DFT results

| crystal | space group | method | mean separation ⟨d⟩ between gadolinium and its 8 closest neighbors [Å] |
|---|---|---|---|
| GdTaO4 | P2/c | PBEsol | 2.388 |